silicon, substitutional sulfur paired with substitutional gold, charge 0, spin 1/2, about Cs symmetry, nucleus: S with 3 Si at 2.31 Å and 1 Au at 2.77 Å, part of the defect, 2.77 Å from the atom with the most spin by r²SCAN on HSE06 geometries (remark: the isotropic part lacks core polarization) => ³³S Fermi contact hyperfine coupling -0.10 MHz, ³³S axial hyperfine coupling constant b (where A∥ = a + 2b) 0.56 MHz
wurtzite GaN (P63mc), S on N's site next to a vacancy of N, charge +1, spin 1/2, about C1 symmetry, nucleus: S with 4 Ga at 2.26 to 2.34 Å, part of the defect, 3.61 Å from the atom with the most spin by DD-PBE0 on HSE06 geometries (remark: the isotropic part lacks core polarization) => ³³S Fermi contact hyperfine coupling -0.80 MHz, ³³S axial hyperfine coupling constant b (where A∥ = a + 2b) -0.28 MHz
gallium arsenide, sulfur-on-arsenic substitution paired with an oxygen-on-arsenic substitution, charge +1, spin 1/2, about Cs symmetry, nucleus: S with 4 Ga at 2.44 to 2.50 Å, part of the defect, 2.5 Å from the atom with the most spin by PBEsol on HSE06 geometries (remark: this charge is never the stable one; the isotropic part lacks core polarization) => ³³S Fermi contact hyperfine coupling 17.8 MHz, ³³S axial hyperfine coupling constant b (where A∥ = a + 2b) 4.43 MHz
α-quartz silica (P3221), sulfur-on-oxygen substitution paired with a boron-on-silicon substitution, charge +2, spin 1/2, about C1 symmetry, nucleus: S with 1 O at 1.58 Å and 1 Si at 2.36 Å, part of the defect and with the most spin by HSE06 (remark: the isotropic part lacks core polarization) => ³³S Fermi contact hyperfine coupling 34.0 MHz, ³³S axial hyperfine coupling constant b (where A∥ = a + 2b) 79.9 MHz
germanium, substitutional sulfur paired with substitutional bismuth, at the measured lattice, charge 0, spin 1/2, about Cs symmetry, nucleus: S with 3 Ge at 2.31 to 2.67 Å, part of the defect, 2.67 Å from the atom with the most spin by r²SCAN on HSE06 geometries (remark: this charge is never the stable one; sensitive to the k-mesh; the isotropic part lacks core polarization) => ³³S Fermi contact hyperfine coupling 92.5 MHz, ³³S axial hyperfine coupling constant b (where A∥ = a + 2b) 9.93 MHz
monoclinic hafnia, tungsten-on-hafnium substitution paired with a sulfur-on-oxygen substitution, charge +1, spin 1/2, on the O site with 4 Hf at a mean 2.20 Å, about C1 symmetry, nucleus: S with 1 W at 2.27 Å and 3 Hf at 2.44 to 2.50 Å, part of the defect, 2.27 Å from the atom with the most spin by HSE06 (remark: the isotropic part lacks core polarization) => ³³S Fermi contact hyperfine coupling -7.57 MHz, ³³S axial hyperfine coupling constant b (where A∥ = a + 2b) 2.91 MHz
indium phosphide, vacant phosphorus site paired with a sulfur-on-phosphorus substitution, charge +1, spin 1/2, about C1 symmetry, nucleus: S with 3 In at 2.58 to 2.61 Å, part of the defect, 6.27 Å from the atom with the most spin by PBEsol on HSE06 geometries (remark: this charge is never the stable one; the isotropic part lacks core polarization) => ³³S Fermi contact hyperfine coupling 27.1 MHz, ³³S axial hyperfine coupling constant b (where A∥ = a + 2b) 1.01 MHz